Ta3NbAs4S4 in Pm by LDA (remark: doubtful: it includes the strain energy of another functional's geometry) → ΔEf -0.7 eV/atom
CaAsH in P2_1/m, No. 11 by r²SCAN → mean atomic volume 19 Å³/atom